Calculations on orthorhombic AlBeB4 in Cmcm, no. 63 with rev-vdW-DF2 yield a density of 2.71 g/cm³, an energy relative to the most stable decomposition products of 23 meV atom⁻¹ and a density of states at the Fermi level of 0.10 per eV per atom.

Calculations on tetragonal ZnCdGeSe4 in I-4, no. 82 with DFT-r2SCAN yield a density of 5.06 g/cm³, an energy relative to the most stable decomposition products of 8 meV atom⁻¹ and an energy of cohesion of 2.95 eV atom⁻¹.

With r2SCAN+U, we obtain for LiAlTi2V2O8 in C2221 a density of 4.14 g/cm³.

With r2SCAN+U, we obtain for Na4Mg2CrSiO8 in P1 a density of 2.78 g/cm³ and an energy relative to the most stable decomposition products of 49 meV atom⁻¹.

With r2SCAN+U, we obtain for orthorhombic V8O15F in Pmm2, no. 25 a density of 4.62 g/cm³, an energy relative to the most stable decomposition products of 10 meV atom⁻¹ and a density of states at the Fermi level of 0.11 per eV per atom.

With r2SCAN+rVV10, we obtain for BaHg2ZnTe4 in I-42m a density of 7.14 g/cm³, an energy relative to the most stable decomposition products of 79 meV atom⁻¹, an energy of cohesion of 2.59 eV atom⁻¹ and a density of states at the Fermi level of 0.09 per eV per atom.

Calculations on cubic Bi2BaCsO6 in Fm-3m, no. 225 with r2SCAN+rVV10 yield a density of 8.14 g/cm³, an energy relative to the most stable decomposition products of 7 meV atom⁻¹, an energy of cohesion of 4.20 eV atom⁻¹ and a density of states at the Fermi level of 0.07 per eV per atom.

With DFT-r2SCAN, we obtain for rhombohedral InRh3Ca2 in R-3m, no. 166 a density of 7.29 g/cm³, an energy relative to the most stable decomposition products of 9 meV atom⁻¹, an energy of cohesion of 4.34 eV atom⁻¹ and a density of states at the Fermi level of 0.52 per eV per atom.